First-principles data

| Formula | Space group | Theory | Remark | Result |
|---|---|---|---|---|
| Ga4CuMg5 | P4/mmm | r²SCAN | - | formation energy from the elements -0.11 eV/atom |
| CaMoSbO6 | C2/c | r2SCAN+U | - | average Ca Bader charge 1.68 e; average Mo Bader charge 2.68 e; average Sb Bader charge 3.04 e; average O Bader charge -1.23 e |
| SnSc2As | Cmcm | r²SCAN | - | V_zz at the Sn nucleus -14.7 ×10²¹ V/m²; Sn quadrupolar asymmetry parameter η_Q 0.97; V_zz at the As nucleus -7.16 ×10²¹ V/m²; As quadrupolar asymmetry parameter η_Q 0.00; magnitude of C_Q(As) 53.8 MHz; highest-frequency As NQR line 26.9 MHz |
| MoTiY2O8 | I-4 | r²SCAN | elastically unstable | elastic tensor component C16 -43.7 GPa |
| Mn3Be2Si4 | C2/c | r²SCAN | - | bulk resistivity times mean free path along the axis where the product is largest 172 ×10⁻¹⁶ Ω m²; transport spin polarization -100 % |
| CsRb(NH2)2 | Pm | r2SCAN+rVV10 | - | electron effective mass in a direction tilted 16 degrees from the a axis 0.37 m_0; effective electron mass at 16° to the ab-plane normal 0.41 m_0; conduction-band effective mass along b 0.46 m_0 |
| GaZn2CuS4 | I-42m | r²SCAN | - | conduction-band effective mass parallel to the ab plane 0.20 m_0; electron effective mass m_e* along the c direction 0.20 m_0 |
| Ca2MnFeO5 | Pnma | HSE06 | - | calculated band gap 2.79 eV |
| La2Rh4GaP3 | P-4m2 | r²SCAN | - | Rh–P nearest-neighbor distance 2.37 Å; Rh–Ga nearest-neighbor distance 2.45 Å; La–Rh nearest-neighbor distance 3.16 Å |
| Sn2Bi2Te5 | P-3m1 | r2SCAN+rVV10 | - | electron effective mass m_n* (density of states) 0.49 m_0; effective DOS N_c (T = 300 K) 8.5e+18 cm^-3; ΔE to next CB 0.12 eV; hole effective mass m_h* 0.31 m_0; m*_DOS,h 0.35 m_0; effective DOS N_v (T = 300 K) 5.1e+18 cm^-3 |
| Sr4Zn2Ga | R-3m | r²SCAN | - | bulk resistivity times mean free path along the axis where the product is largest 33.4 ×10⁻¹⁶ Ω m² |
| La4In5S13 | Pbam | r²SCAN | - | mean La Bader volume 20.8 Å3; mean In Bader volume 16.9 Å3; mean S Bader volume 27.3 Å3 |